Calculated properties

## MgAl₂S₄/MoSe₂ vdW heterojunction
r2SCAN+rVV10 with HSE06 band edges results
band offset CBM(MgAl₂S₄) − CBM(MoSe₂): 0.891 eV

## LaOCl on HgI2
r2SCAN+rVV10 with HSE06 band edges results
band offset CBM(LaOCl) − CBM(HgI₂): 1.76 eV